DFT results

ωB97M-V/SMD//B3LYP-D4 predicts that the aqueous cleavage of the Si-H bond of Si(BH3⁻)(SiH3)(OH)-H (a cluster model of silicon with boron) by F⁻ (plus 3 explicit H2O, etchant conc. 1 M, proceeding associatively) (remark: this method missed its lab check; the change with temperature is unreliable; continuum solvation is poor at so high a charge) has a ΔG‡(80 °C, largest rise from reactants or any earlier minimum) of 116.2 kJ/mol and a log10(k_Eyring/s⁻¹) per bond at 80 °C with 1 mol/L etchant of -4.3.

ωB97M-V/SMD//B3LYP-D4 predicts that the aqueous reaction between the HF₂⁻ anion and SiH(SiH₃)₂-H (a cluster analogue of silicon) that breaks the Si–H bond (plus 3 explicit H2O, etchant conc. 1 M, proceeding associatively) (remark: this method missed its lab check; the change with temperature is unreliable) has a ΔG‡(80 °C, largest rise from reactants or any earlier minimum) of 86.0 kJ/mol and a log10(k_Eyring/s⁻¹) per bond at 80 °C with 1 mol/L etchant of 0.1.

ωB97M-V/SMD//B3LYP-D4 predicts that the aqueous Sc(OH)₂(H₂O)-OSc(OH)₂(H₂O) + H₃PO₄ reaction (Sc–O cleavage, Sc₂O₃ cluster model) (3 additional explicit waters, etchant concentration 1 mol/L, via initial coordination of the entering group to the metal) (remark: this method missed its lab check; the change with temperature is unreliable; the metal has fewer neighbors than in many solids, so may react far more easily than its film; the metal may hold too few waters; ωB97M-V's barriers on metals are below measured ones; forms with a further bridge, which can be much lower, were left out) has a ΔG‡(80 °C, largest rise from reactants or any earlier minimum) of 58.6 kJ/mol, a log10(k_Eyring/s⁻¹) per bond at 80 °C with 1 mol/L etchant of 4.2, a ΔG‡(160 °C, largest rise from reactants or any earlier minimum) of 60.8 kJ/mol and a log10(k_Eyring/s⁻¹) per bond at 160 °C with 1 mol/L etchant of 5.6.

ωB97M-V/SMD//B3LYP-D4 predicts that the aqueous cleavage of the Si-N bond of Si(NH2)2(OH)-NHSiH3 (a cluster model of silicon nitride) by OH⁻ (3 further explicit waters, etchant at 1 mol/L, associative path) (remark: this method missed its lab check; the change with temperature is unreliable; ωB97M-V's Si-N barriers are far below those from measured etch rates) has a ΔG‡(80 °C, largest rise from reactants or any earlier minimum) of 68.4 kJ/mol and a log10(k_Eyring/s⁻¹) per bond at 80 °C with 1 mol/L etchant of 2.8.

ωB97M-V/SMD//B3LYP-D4 gives Ge–Ge bond cleavage in Ge(GeH₃)(SiH₃)(OH)-GeH₃ (SiGe cluster model) by H2O in aqueous solution (direct reaction in pure water with 3 more waters included explicitly, no intermediate adduct) (remark: this method missed its lab check; the change with temperature is unreliable; ωB97M-V's barriers for Ge and SiGe are far above those from measured etch rates) a ΔG‡(80 °C, largest rise from reactants or any earlier minimum) of 153.9 kJ/mol, a decadic logarithm of the Eyring–Polanyi rate per bond in s⁻¹ at 80 °C in neat water of -9.9, a ΔG‡(160 °C, largest rise from reactants or any earlier minimum) of 167.0 kJ/mol and a decadic logarithm of the Eyring–Polanyi rate per bond in s⁻¹ at 160 °C in neat water of -7.2.

ωB97M-V/SMD//B3LYP-D4 gives the aqueous oxidation of the Si-Si bond of Si(OH)-Si at a corner of a ten-atom cage cut from silicon and capped with H, as on a (111) face (a cluster model of silicon) by peracetic acid (3 further explicit waters, etchant at 1 mol/L, multistep oxidation) (remark: this method missed its lab check; the change with temperature is unreliable) a ΔG‡(80 °C, largest rise from reactants or any earlier minimum) of 100.4 kJ/mol and a log10(k_Eyring/s⁻¹) per bond at 80 °C with 1 mol/L etchant of -2.0.

ωB97M-V/SMD//B3LYP-D4 gives neutral hydrolysis of the Si–O bond in the Ga silicate model cluster Si(OH)₃-OGa(OH)₂(H₂O) in water (associative reaction in pure water with 3 more waters included explicitly) (remark: this method missed its lab check; the change with temperature is unreliable; the metal has fewer neighbors than in many solids, so may react far more easily than its film; the metal may hold too few waters; forms with a further bridge, which can be much lower, were left out) a ΔG‡(80 °C, largest rise from reactants or any earlier minimum) of 77.9 kJ/mol, a decadic logarithm of the Eyring–Polanyi rate per bond in s⁻¹ at 80 °C in neat water of 1.3, a ΔG‡(160 °C, largest rise from reactants or any earlier minimum) of 89.6 kJ/mol and a decadic logarithm of the Eyring–Polanyi rate per bond in s⁻¹ at 160 °C in neat water of 2.1.

ωB97M-V/SMD//B3LYP-D4 gives B–O cleavage of [B(OH)₂F-OSiH₃]⁻(aq) by OH⁻(aq) (borosilicate glass cluster model) (3 extra explicit H2O, [etchant] = 1 M, dissociative mechanism) (remark: this method missed its lab check; the change with temperature is unreliable; continuum solvation is poor at so high a charge) a ΔG‡(80 °C, largest rise from reactants or any earlier minimum) of 91.2 kJ/mol and a log10(k_Eyring/s⁻¹) per bond at 80 °C with 1 mol/L etchant of -0.6.

ωB97M-V/SMD//B3LYP-D4 predicts that the aqueous cleavage of the Si-H bond of Si(OSiH3)(SiH3)(OH)-H (a cluster model of silicon with oxygen) by HF (plus 3 explicit H2O, etchant conc. 1 M, proceeding associatively) (remark: this method missed its lab check; the change with temperature is unreliable) has a ΔG‡(80 °C, largest rise from reactants or any earlier minimum) of 79.1 kJ/mol and a log10(k_Eyring/s⁻¹) per bond at 80 °C with 1 mol/L etchant of 1.2.

ωB97M-V/SMD//B3LYP-D4 gives the aqueous cleavage of the Zr-O bond of ZrF3-OZr(OH)3 (a cluster model of ZrO2) by F⁻ (3 further explicit waters, etchant at 1 mol/L, a path on which the metal first binds the new group) (remark: this method missed its lab check; the change with temperature is unreliable; the metal has fewer neighbors than in many solids, so may react far more easily than its film; the metal may hold too few waters; ωB97M-V's barriers on metals are below measured ones; forms with a further bridge, which can be much lower, were left out) a ΔG‡(80 °C, largest rise from reactants or any earlier minimum) of 70.2 kJ/mol and a log10(k_Eyring/s⁻¹) per bond at 80 °C with 1 mol/L etchant of 2.5.

ωB97M-V/SMD//B3LYP-D4 gives the aqueous cleavage of the Si-O bond of Si(OSiH3)2F-OSiH3 (a cluster model of SiO2) by water (helped by F⁻) (3 further explicit waters, etchant at 1 mol/L, associative path) (remark: this method missed its lab check; the change with temperature is unreliable) a ΔG‡(80 °C, largest rise from reactants or any earlier minimum) of 61.3 kJ/mol and a log10(k_Eyring/s⁻¹) per bond at 80 °C with 1 mol/L etchant of 3.8.

ωB97M-V/SMD//B3LYP-D4 predicts that the rupture of the Si–N linkage of Si(NH₂)₃-N(SiH₃)₂, a molecular model of silicon nitride, by HF together with H₃PO₄ in aqueous medium (associative reaction path, 1 M etchant as a preformed complex, 3 added explicit waters) (remark: this method missed its lab check; the change with temperature is unreliable; probably overstates the barrier, as another protonated group would leave first; ωB97M-V's Si-N barriers are far below those from measured etch rates) has a Gibbs energy of activation at 80 °C taken as the largest increase from the reactants or any preceding minimum on or off the reaction path of 121.2 kJ/mol, a log10 of the Eyring rate constant per bond (s⁻¹) at 80 °C and 1 M preassociated etchant of -5.1, a Gibbs energy of activation at 160 °C taken as the largest increase from the reactants or any preceding minimum on or off the reaction path of 121.2 kJ/mol and a log10 of the Eyring rate constant per bond (s⁻¹) at 160 °C and 1 M preassociated etchant of -1.7.

ωB97M-V/SMD//B3LYP-D4 gives the aqueous cleavage of the Si-N bond of Si(NH2)3-NH2 (a cluster model of silicon nitride) by water (helped by H2PO4⁻) (3 further explicit waters, etchant at 1 mol/L, associative path) (remark: this method missed its lab check; the change with temperature is unreliable; ωB97M-V's Si-N barriers are far below those from measured etch rates) a Gibbs energy of activation at 80 °C taken as the largest increase from the reactants or any preceding minimum on or off the reaction path of 70.0 kJ/mol, a log10(k_Eyring/s⁻¹) per bond at 80 °C with 1 mol/L etchant of 2.5, a Gibbs energy of activation at 160 °C taken as the largest increase from the reactants or any preceding minimum on or off the reaction path of 70.6 kJ/mol and a log10(k_Eyring/s⁻¹) per bond at 160 °C with 1 mol/L etchant of 4.4.

ωB97M-V/SMD//B3LYP-D4 predicts that the aqueous oxidation of the Ge-Ge bond of Ge(GeH3)(OH)2-GeH3 (a cluster model of germanium) by peracetic acid with HF (3 further explicit waters, etchant at 1 mol/L, its parts already together, multistep oxidation) (remark: this method missed its lab check; the change with temperature is unreliable; B3LYP-D4 and ωB97M-V disagree, so the saddle may be misplaced; probably too high, as this functional overestimates saddles with a long O-O bond; ωB97M-V's barriers for Ge and SiGe are far above those from measured etch rates) has a ΔG‡(80 °C, largest rise from reactants or any earlier minimum) of 106.0 kJ/mol and a log10 of the Eyring rate constant per bond (s⁻¹) at 80 °C and 1 M preassociated etchant of -2.8.

ωB97M-V/SMD//B3LYP-D4 gives Si–O bond cleavage in Si(OH)F₂-OSiH₃ (SiO₂ cluster model) by HF with HCl in aqueous solution (associative reaction path, 1 M etchant as a preformed complex, 3 added explicit waters) (remark: this method missed its lab check; the change with temperature is unreliable) a ΔG‡(80 °C, largest rise from reactants or any earlier minimum) of 55.9 kJ/mol and a log10 of the Eyring rate constant per bond (s⁻¹) at 80 °C and 1 M preassociated etchant of 4.6.

ωB97M-V/SMD//B3LYP-D4 gives Ge(SiH₃)(OH)₂–SiH₃ + H2O (aqueous Ge–Si cleavage, SiGe cluster model) (associative reaction in pure water with 3 more waters included explicitly) (remark: this method missed its lab check; the change with temperature is unreliable; ωB97M-V's barriers for Ge and SiGe are far above those from measured etch rates) a ΔG‡(80 °C, largest rise from reactants or any earlier minimum) of 169.1 kJ/mol, a decadic logarithm of the Eyring–Polanyi rate per bond in s⁻¹ at 80 °C in neat water of -12.1, a ΔG‡(160 °C, largest rise from reactants or any earlier minimum) of 183.3 kJ/mol and a decadic logarithm of the Eyring–Polanyi rate per bond in s⁻¹ at 160 °C in neat water of -9.2.

ωB97M-V/SMD//B3LYP-D4 predicts that the aqueous cleavage of the Si-H bond of Si(OH)3-H by HF (3 further explicit waters, etchant at 1 mol/L, associative path) (remark: this method missed its lab check; the change with temperature is unreliable) has a ΔG‡(80 °C, largest rise from reactants or any earlier minimum) of 81.9 kJ/mol and a log10(k_Eyring/s⁻¹) per bond at 80 °C with 1 mol/L etchant of 0.8.

ωB97M-V/SMD//B3LYP-D4 gives Al silicate Al-O bond cleavage by HCl (Al(OH)₂(H₂O)-OSi(OH)₃ cluster, water as solvent) (with 3 extra waters treated explicitly, 1 mol L⁻¹ preassembled etchant, metal first coordinates the incoming group) (remark: this method missed its lab check; the change with temperature is unreliable; the metal has fewer neighbors than in many solids, so may react far more easily than its film; the metal may hold too few waters; ωB97M-V's barriers on metals are below measured ones; forms with a further bridge, which can be much lower, were left out) a ΔG‡(80 °C, largest rise from reactants or any earlier minimum) of 44.1 kJ/mol and a log10 of the Eyring rate constant per bond (s⁻¹) at 80 °C and 1 M preassociated etchant of 6.3.

ωB97M-V/SMD//B3LYP-D4 gives the aqueous cleavage of the Si-Cl bond of Si(OSiH3)3-Cl (a cluster model of SiO2 with leftover Cl) by HF2⁻ (3 further explicit waters, etchant at 1 mol/L, associative path) (remark: this method missed its lab check; the change with temperature is unreliable) a ΔG‡(80 °C, largest rise from reactants or any earlier minimum) of 51.3 kJ/mol and a log10(k_Eyring/s⁻¹) per bond at 80 °C with 1 mol/L etchant of 5.3.

ωB97M-V/SMD//B3LYP-D4 gives the aqueous cleavage of the Hf-O bond of Hf(OH)3-OY(OH)2(H2O) (a cluster model of doped or mixed HfO2) by OH⁻ (microsolvated by 3 additional H2O, c(etchant) = 1 mol/L, bond hydrolysis) (remark: this method missed its lab check; the change with temperature is unreliable; the metal has fewer neighbors than in many solids, so may react far more easily than its film; the metal may hold too few waters; ωB97M-V's barriers on metals are below measured ones; forms with a further bridge, which can be much lower, were left out) a ΔG‡(80 °C, largest rise from reactants or any earlier minimum) of 64.9 kJ/mol and a log10(k_Eyring/s⁻¹) per bond at 80 °C with 1 mol/L etchant of 3.3.

ωB97M-V/SMD//B3LYP-D4 gives H₃PO₄-promoted Si–N hydrolysis of the silicon nitride model cluster Si(NHSiH₃)₃-NH₂ in water (plus 3 explicit H2O, etchant conc. 1 M, proceeding associatively) (remark: this method missed its lab check; the change with temperature is unreliable; ωB97M-V's Si-N barriers are far below those from measured etch rates) a ΔG‡(80 °C, largest rise from reactants or any earlier minimum) of 54.6 kJ/mol, a log10(k_Eyring/s⁻¹) per bond at 80 °C with 1 mol/L etchant of 4.8, a ΔG‡(160 °C, largest rise from reactants or any earlier minimum) of 57.4 kJ/mol and a log10(k_Eyring/s⁻¹) per bond at 160 °C with 1 mol/L etchant of 6.0.

ωB97M-V/SMD//B3LYP-D4 gives the cleavage of the Si–N bond of the silicon nitride cluster model Si(OH)₃-NH₂ by HF in aqueous solution (plus 3 explicit H2O, etchant conc. 1 M, proceeding associatively) (remark: this method missed its lab check; the change with temperature is unreliable; ωB97M-V's Si-N barriers are far below those from measured etch rates) a ΔG‡(80 °C, largest rise from reactants or any earlier minimum) of 19.0 kJ/mol and a log10(k_Eyring/s⁻¹) per bond at 80 °C with 1 mol/L etchant of 10.1.

ωB97M-V/SMD//B3LYP-D4 predicts that the aqueous cleavage of the Si-H bond of Si(SiH3)(OH)2-H (a cluster model of silicon) by F⁻ (3 further explicit waters, etchant at 1 mol/L, associative path) (remark: this method missed its lab check; the change with temperature is unreliable) has a ΔG‡(80 °C, largest rise from reactants or any earlier minimum) of 79.8 kJ/mol and a log10(k_Eyring/s⁻¹) per bond at 80 °C with 1 mol/L etchant of 1.1.

ωB97M-V/SMD//B3LYP-D4 predicts that the aqueous cleavage of the Al-O bond of AlF2(H2O)-OAl(OH)2(H2O) (a cluster model of Al2O3) by water (3 further explicit waters, in pure water, hydrolysis) (remark: this method missed its lab check; the change with temperature is unreliable; the metal has fewer neighbors than in many solids, so may react far more easily than its film; the metal may hold too few waters; ωB97M-V's barriers on metals are below measured ones; forms with a further bridge, which can be much lower, were left out) has a ΔG‡(80 °C, largest rise from reactants or any earlier minimum) of 51.2 kJ/mol, a decadic logarithm of the Eyring–Polanyi rate per bond in s⁻¹ at 80 °C in neat water of 5.3, a ΔG‡(160 °C, largest rise from reactants or any earlier minimum) of 53.2 kJ/mol and a decadic logarithm of the Eyring–Polanyi rate per bond in s⁻¹ at 160 °C in neat water of 6.5.